- Ba2TiSnO6 in Fm-3m, (210) surface: r²SCAN (remark: may be polar) surface energy γ 1.48 J/m²
- ScCuSb(0001) surface in P6_3mc: GGA-PBEsol surface energy γ 1.19 J/m²